{"formula": "bare Si(100) p(2×2) surface with tilted dimers", "case": "surface Si atom (bonded to 3 Si, and to O of the adsorbate; 0.3 Å below the adsorbate-free surface's top heavy atom) beside reacted HCOOH (split into CHO2 (on Si) and H (on Si)), surface coverage 0.85 nm⁻²", "xc": "r2SCAN+rVV10", "remark": "other products may be lower", "d_min(Si–Si) [angstrom]": 2.35, "longest Si–Si bond length [angstrom]": 2.41, "Si–O bond length to the adsorbate [angstrom]": 1.72}